Calculated properties

the reaction HCOOH* → CHOH* + O* on Ru(10-15) precovered with 1.8 (EtCp) per nm², 1.69 nm² cell by RPBE//rev-vdW-DF2 (remark: an adsorbed state may be short-lived) -> forward barrier E_a,fwd, referenced to the adsorbed reactant 0.99 eV
the reaction Rh(cod)(Cp)* → Rh(cyclo[CCH2CH2CHCHCH2CH2CH])(Cp)* + H* on Rh(211) precovered with 1.1 (Cp) per nm², 1.78 nm² cell, cod: 1,5-cyclooctadiene by r2SCAN+rVV10//rev-vdW-DF2 (remark: the same calculation in rev-vdW-DF2 missed its lab check on clean surfaces' barriers; an adsorbate's ring lies on the surface, and has nearly left its metal; the slab's lower magnetic state isn't used) -> forward barrier E_a,fwd, referenced to the adsorbed reactant 0.76 eV